Formula  Symmetry  System  Theory  Theoretical absorption onset offset E_onset − Eg including SOC [eV]  Refractive index at 589 nm including spin-orbit coupling  Birefringence at 589 nm with SOC
Ga2O6Sr3  I4/mmm  gap: HSE06, wavelength: 589, thickness: 500  an independent-particle absorption spectrum with spin-orbit coupling (r2SCAN, with HSE06's shift)  0.69  1.93  0.052
BaTe3  P-421m  gap: HSE06, wavelength: 589, thickness: 500  an independent-particle absorption spectrum with spin-orbit coupling (r2SCAN, with HSE06's shift)  0.25  4.20  0.284